## amorphous indium-zinc oxide (1:5 In:Zn), O atom (bonded to 4 Zn; 3.16 Å from the defect) at an O vacancy (charge +2; the missing O was bonded to 2 In and 2 Zn; nearest metals Zn at 2.3 Å, Zn at 2.4 Å, In at 2.4 Å, In at 2.7 Å and Zn at 2.9 Å)
LAK on r2SCAN geometries results
remark: such values missed their lab check; a learned potential made the glass
¹⁷O C_Q: 2.90 MHz

## zincblende Si0.5Ge0.5 [F-43m], (B_Si–V_Si) defect complex, ordered-alloy cell, N↑ − N↓ equivalent to 2 μB with defect charge -1 and 1 μB with defect charge -2
DD-r2SCAN results
remark: the spin is unsure; the pair isn't bound at some charges; such barriers missed their lab check, and real ones can be far lower
activation barrier for capture of an electron at charge -1, Marcus model: 0.08 eV

## elementary step MoOCl4* → MoOCl3* + Cl* on Al-covered Mo(110) with 14.3 preadsorbed Al atoms per nm², in-plane cell area 1.12 nm²
harmonic transition-state theory on optB88-vdW//rev-vdW-DF2 results
remark: the same calculation in rev-vdW-DF2 missed its lab check on clean surfaces' barriers; may be too fast, as any rise to the separated fragments isn't counted
log10 of the reactive uptake coefficient per gas-surface collision at T = 300 °C: 0.0

## α-Al2O3 [R-3c], Ta_Al center, charge 0, spin 1, about C3 symmetry, nucleus: Ta with 6 O at 2.04 to 2.12 Å, part of the defect and with the most spin
DD-PBE0 on HSE06 geometries results
spin-up minus spin-down electron count in the atom's Voronoi cell: 1.422 electrons

## fluorinated wurtzite ZnO(10-10), with 11.9 F per nm², ligand transfer F* + GeCl4 → Cl* + GeFCl3, which hands Cl to a top Zn atom (originally bonded to 4 F and 1 O), 1.34 nm² cell
RPBE//r2SCAN+rVV10 results
remark: not checked against measurements; the surface is metastable, as it has a lower form
energy of the deepest minimum found relative to the separated reactants: 0.16 eV
ΔE_r from the lowest-energy bound state found to the separated products: -0.48 eV

## amorphous In-Ga-Zn-O (In:Ga:Zn = 1:3:2), O atom (bonded to 1 In and 2 Ga; 2.71 Å from the defect) at an O vacancy (charge 0; the missing O was bonded to 2 In, 1 Ga and 1 Zn; nearest metals In at 1.8 Å, Zn at 1.9 Å, In at 2.3 Å, Zn at 3.2 Å and Ga at 3.2 Å)
HSE06 on r2SCAN geometries results
remark: such values missed their lab check; a learned potential made the glass; includes a lasting rearrangement of the glass
¹⁷O C_Q: 4.57 MHz

## reaction cyclo[CH2CH2CHCHCHCHCHCH]* → cyclo[CH2CHCHCHCHCHCHCH]* + H* on Al/Cu-terminated η2-CuAl(001) (axes b < c < a)
harmonic transition-state theory on optB88-vdW//rev-vdW-DF2 results
remark: the same calculation in rev-vdW-DF2 missed its lab check on barriers
lg(k_fwd/s⁻¹) at 200 °C: 1.1
lg(k_fwd/s⁻¹) at 300 °C: 3.2
lg(k_fwd/s⁻¹) at 400 °C: 4.7
log10(k_rev/s⁻¹) at 300 °C, per site at unit coverages: 4.9
log10 of the reactive uptake coefficient per gas-surface collision at T = 300 °C: 0.0

## β-Ga2O3 [C2/m], In on Ga's site next to a vacancy of O, charge +1, spin 1/2, on the Ga site with 4 O at a mean 1.84 Å and the O site with 3 Ga at a mean 1.91 Å, about Cs symmetry, nucleus: Ga with 4 O at 1.82 to 1.92 Å, 5.6 Å from the atom with the most spin
r2SCAN on HSE06 geometries results
remark: this charge is never the stable one
C_Q(⁶⁹Ga): 23.4 MHz
spin-up minus spin-down electron count in the atom's Voronoi cell: 0.003 electrons

## SiC [P6_3mc], Ge on the Si sublattice at the C-terminated core of the Frank partial dislocation of vacancy character, 4H polytype, b = 1/4[0001], line direction ⟨11-20⟩, fault plane (0001), lowest-energy core found, one defect every 12.3 Å along the line
r2SCAN results
remark: this method missed its lab check in Si; the clean core has a lower form, which was corrected for; the core shifts or is rebuilt, so it depends on the defects' spacing
defect–dislocation binding energy for q = 0, positive for attraction: 0.57 eV

## PbZrO3 [Pbam], Ga_Zr center
r2SCAN results
remark: this charge state isn't settled
d_min(Ga–O), q = +1: 1.92 Å
distance of the Ga atom from the lattice site, charge +1: 0.16 Å
d_min(Ga–O), q = -1: 1.97 Å
distance of the Ga atom from the lattice site, charge -1: 0.04 Å

## Ti(N(CH3)2)2Cl2 adsorbed at the Si/Ti-terminated (0001) facet of Ti5Si3
optB88-vdW//rev-vdW-DF2 results
remark: the same calculation in rev-vdW-DF2 missed its lab check on binding energies
free energy of adsorption with harmonic vibrational contributions at 200 °C and 10 Pa: -1.76 eV
free energy of adsorption with harmonic vibrational contributions at 300 °C and 10 Pa: -1.41 eV
free energy of adsorption with harmonic vibrational contributions at 400 °C and 10 Pa: -1.07 eV

## substitutional Zn on the Zr site in amorphous Zr41Si11N48, site average
PBEsol on r2SCAN geometries results
remark: not checked against measurements; a learned potential made the glass; other atoms move most in some hops; some hops don't start from their lowest state; some hops differ from the host atom's; only 2 sites gave a value; sites were chosen for an easy hop of the host's atom
difference in vacancy-mediated diffusion activation energy from Zr self-diffusion, taken as barrier difference less vacancy binding energy: -1.74 eV